DFT results

At the PBE0@PBE level, AlAsO4 in P3221 shows a calculated band-gap energy of 6.78 eV. At the PBE+D3(BJ) level, trigonal Ta3VTe8 in P3m1, no. 156 shows a calculated band-gap energy of 0.00 eV. At the DFT-PBEsol level, a nanosheet of W4S3O5 shows an a-axis length of 5.857 Å, a b of 10.06 Å, a mean distance to the closest neighbouring atom of 2.113 Å and a distance between the outermost atomic planes of 3.381 Å. According to HSEsol, tetragonal In2AgCuCl8 in P-4, no. 81 (with the lattice vectors of Sc2AgCuCl8) has a calculated band-gap energy of 2.90 eV. According to DFT-PBEsol, rhombohedral SrCaPt3O8 in R3m, no. 160 has a mh* (harmonic average over directions) of 2.541 mₑ. According to DFT (LDA), Sn2S3Se in Cm (Cm order with 38% unlike pairs) (remark: doubtful: it includes the strain energy of another functional's geometry) has an E − E(Cm order, 33% unlike pairs) of 0.866 meV atom⁻¹. At the DFT (LDA) level, rhombohedral GaAl4P4As in R3m, no. 160 (6 GPa) shows a calculated direct band gap of 1.956 eV. At the PET-OMat-S (machine-learned potential) level, orthorhombic WMoO6 in Pmm2, no. 25 ((001) in-plane biaxial strain of -2.4%) shows a volume per atom of 14.0 Å³/atom.